Computed values

## MgHgS2 (Pmc21)
GGA-PBEsol results
bulk elastic modulus: 58 GPa